Calculated properties

Within r2SCAN+rVV10, the polar Pca2₁ phase of HfO2 with 6.25 cat.% Er and compensating vacancies on 1.56% of O sites (epitaxially strained to the (001) plane of the polar phase at +2% biaxial strain, in its own lowest-energy orientation, single Hf30Er2O63 SQS) is found to have a mean Bader charge of Er of 2.21 e, a mean Bader charge of Hf of 2.73 e and a mean Bader charge of O of -1.37 e.